{"compound": "La2CoMnO6", "space_group": "P21/c", "method": "r2SCAN+U fit to orders", "magnon bandwidth by the fit to orders [meV]": 134, "Curie-Weiss temperature by the fit to orders [K]": 358, "spin-wave stiffness by the fit to orders [meV Å²]": 122}
{"compound": "tetragonal MnNiRb2Cl6", "space_group": "No. 123", "method": "r2SCAN+U fit to orders", "magnon bandwidth by the fit to orders [meV]": 108, "Curie-Weiss temperature by the fit to orders [K]": -236, "magnon speed by the fit to orders [km/s]": 13.3, "mean-field Néel temperature by the fit to orders [K]": 342}